Computed values

Within HSE12s, an iron-on-cobalt substitution (Fe(Co)) (site 3 of 3) in Co3Ni5Cu2 (space group P3m1, no. 156) (16.7% Fe substitution) (remark: doubtful: the cell isn't fully relaxed) is found to have an electronic density of states near the Fermi level (within about 0.4 eV) of 0.336 states/eV per atom, a spin polarisation in the vicinity of the Fermi level of -30.44 %, a total magnetic moment per cell of 23.14 μB and a maximum site-projected spin moment of 3.419 μB.
Within HSE06 hybrid DFT, a neutral Sb-on-Te antisite (site 2 of 3) in La2SbTe3 (space group P4/nmm) (24-atom cell) is found to have an electronic density of states near the Fermi level (within about 0.4 eV) of 0.255 states/eV per atom.
A lithium-on-palladium substitution (Li(Pd)) (5-fold site) in Ca2Pd3AgSb4 (space group C222, no. 21) (1 of 9 replaced) was studied in DFT (PBEsol), where its electronic density of states near the Fermi level (within about 0.4 eV) equals 0.398 states/eV per atom.
Neutral carbon in an interstitial position (C(i)) in GdPd2O4 (space group I41/a, no. 88) (cell size N_atoms = 28) was studied in r2SCAN meta-GGA, where its electronic density of states near the Fermi level (within about 0.4 eV) equals 0.199 states/eV per atom, its spin polarisation in the vicinity of the Fermi level equals -3.78 %, its total magnetic moment per cell equals 28.03 μB and its maximum site-projected spin moment equals 6.923 μB.
Within WC, ScNi5 (space group P6/mmm, no. 191) is found to have an electronic density of states near the Fermi level (within about 0.4 eV) of 1.180 states/eV per atom, a spin polarisation in the vicinity of the Fermi level of -20.62 % and a maximum site-projected spin moment of 0.325 μB.
Within r2SCAN meta-GGA, a copper-on-palladium substitution (Cu(Pd)) (14-fold site) in Pd5AuIn3 (space group P63/mcm, no. 193) (1 of 20 replaced) is found to have an electronic density of states near the Fermi level (within about 0.4 eV) of 0.339 states/eV per atom.
Zn substituting for Mg (next to 7 Ag, 4 Mg and 3 Pd) in Mg4Pd2Ag3 (space group P-3m1) (1 in 16) was studied in r2SCAN+SOC, where its electronic density of states near the Fermi level (within about 0.4 eV) equals 0.331 states/eV per atom.
Sc4GeS2 (space group P21/m) was studied in r2SCAN+rVV10+SOC, where its electronic density of states near the Fermi level (within about 0.4 eV) equals 0.591 states/eV per atom.